{"compound": "Mg2TeS", "space_group": "P3m1", "system": "Mn on Mg's site, site 1b at 1/3 2/3 0.44", "method": "r2SCAN+rVV10 with HSE06 band edges", "transition level above valence band (+1/0) [eV]": 0.20, "transition level below conduction band (+1/0) [eV]": 2.19}
{"compound": "Bi3 Ga1 S6", "space_group": "Cmc21, No. 36", "system": "Ga-on-Bi antisite (Ga_Bi), on the 8b lattice site at 0.19, 0.4, 0.07", "method": "hybrid DFT (HSE06)", "transition level above valence band (+4/+2) [eV]": 0.69, "transition level below conduction band (+4/+2) [eV]": 1.46, "transition level above valence band (+2/0) [eV]": 1.58, "transition level below conduction band (+2/0) [eV]": 0.56, "transition level above valence band (0/-2) [eV]": 1.78, "transition level below conduction band (0/-2) [eV]": 0.36}